Within HSE06 ΔSCF on r2SCAN geometries, B on Be's site next to B on Be's site in wurtzite BeO [P63mc] (charge 0, atom: B with 3 O at 1.51 to 1.69 Å and 1 B at 1.73 Å, part of the defect) (remark: such values missed their lab check, which had only other elements) is found to have a ΔEB(B 1s) relative to B_Be (q = +1) of -2.83 eV.

Within HSE06 ΔSCF on r2SCAN geometries, the complex formed by a hydrogen interstitial defect and a missing nitrogen atom in h-BN [P6_3/mmc] (at the measured lattice, charge 0, atom: B with 1 H at 1.18 Å and 2 N at 1.43 Å, 1.2 Å from the defect) (remark: such values missed their lab check, which had only other elements) is found to have a binding-energy shift of the B 1s photoemission peak from its position in the defect-free material of -0.66 eV.

A B atom (bonded to 3 C, and to Si and Ni of the surface) of intact adsorbed BMe3 on clean NiSi(010) surface (indexed in Pnma with b as the shortest axis) (0.89 nm⁻² coverage) was studied in PBEsol ΔSCF on r2SCAN+rVV10 geometries (remark: not checked against measurements; the thin slab distorts; the surface is metastable, as it has a lower form), where its core-level B 1s binding-energy shift (relative to B bonded to 3 C in gaseous BMe3, after adding the adsorbate-free surface's work function) equals -1.92 eV.